formula  symmetry  case  theory  remark  surface energy γ [J/m^2]  experiment
Cd3ZnS2Se2  No. 8  (010)-oriented surface, 6.3 Å slab  DFT-LDA  doubtful: it includes the strain energy of another functional's geometry  0.49  -
fcc Cu  -  (110)-oriented surface, 5.0 Å slab  DFT (PBE)  doubtful: it includes the strain energy of another functional's geometry  1.53  Cu (fcc, Fm-3m): mean surface energy 1.7 J/m²
2H-AlP  -  (11-20)-oriented surface, 9.7 Å slab  r2SCAN meta-GGA  doubtful: it includes the strain energy of another functional's geometry  0.94  -
Fe2Ni  I4/mmm  (110) surface, 3.5 Å film  PET-OMat-S (machine-learned potential)  -  2.44  -
rocksalt ScS  No. 225  (001)-oriented surface, 7.7 Å slab  r2SCAN meta-GGA  doubtful: it includes the strain energy of another functional's geometry  0.53  -
L10 PtFe  P4/mmm  (110) surface, 7.6 Å film  MEAM (force field)  -  2.76  -
LaNiBN  No. 129  (001)-oriented surface, 7.4 Å slab  vdW-DF2  doubtful: it includes the strain energy of another functional's geometry  0.88  -
RhPb2  No. 140  (101)-oriented surface, 11.2 Å slab  DFT (PBEsol)  doubtful: it includes the strain energy of another functional's geometry  0.76  -
Ga2AlAs2Sb  No. 8  (010)-oriented surface, 4.2 Å slab  SevenNet-0 (machine-learned potential)  -  0.38  -
Nb3Au2  No. 139  (001)-oriented surface, 15.1 Å slab  DFT-LDA  doubtful: it includes the strain energy of another functional's geometry  1.89  -
TiMg  No. 221  (110)-oriented surface, 7.1 Å slab  DFT (PBE)  doubtful: it includes the strain energy of another functional's geometry  1.54  -
ZnTlGaO4  R3m  (11-20) surface, 5.1 Å film  PBE+D3(BJ)  doubtful: it includes the strain energy of another functional's geometry  1.05  -